Mg3Ag4Ga (No. 166) by DFT-r2SCAN -> magnetic moment 0.0 μB/atom
TmRuZn (No. 62) by DFT-r2SCAN (remark: 4f moments left out) -> magnetic moment 0.0 μB/atom
NdVO3 (Pnma) by DFT-r2SCAN (remark: 4f moments left out) -> magnetic moment 0.0 μB/atom
HfBeTl (No. 63) by r²SCAN+rVV10 -> magnetic moment 0.0 μB/atom
TiTa14W (Cmmm) by DFT-PBEsol -> magnetic moment 0.0 μB/atom
Ag2GeTeS2 (Cc) by DFT-r2SCAN -> magnetic moment 0.0 μB/atom
InSbTe4 (C2/m) by r²SCAN+rVV10 -> magnetic moment 0.0 μB/atom
Cd15ZnO16 (No. 229) by DFT-HSE06 -> magnetic moment 0.0 μB/atom
V15CoC8 (No. 8) by DFT-r2SCAN (remark: the magnetic order is undecided) -> magnetic moment 0.1 μB/atom
Ba3ScN3 (No. 176) by DFT-r2SCAN -> magnetic moment 0.0 μB/atom
K16Si7CSe8S16 (No. 8) by r²SCAN+rVV10 -> magnetic moment 0.0 μB/atom
Hf2CoAs (P21/m) by DFT-r2SCAN -> magnetic moment 0.0 μB/atom